Calculated properties

At the r2SCAN meta-GGA level, intermetallic CoNi4Cu3 in P2/m shows a net magnetic moment μ of 0.48 Bohr magnetons per atom. At the PBEsol+SOC level, intermetallic Cr4Al11 in P-1 shows a net magnetic moment μ of 0.28 Bohr magnetons per atom. According to GGA-PBEsol, intermetallic Fe2Mn3Pt2Ni in Amm2 has a net magnetic moment μ of 1.54 Bohr magnetons per atom. At the HSE06 hybrid DFT level, intermetallic NpOs2 in Fd-3m shows a net magnetic moment μ of 0.00 Bohr magnetons per atom. When it is measured, the saturation moment per atom is 0.13 μB (Laves).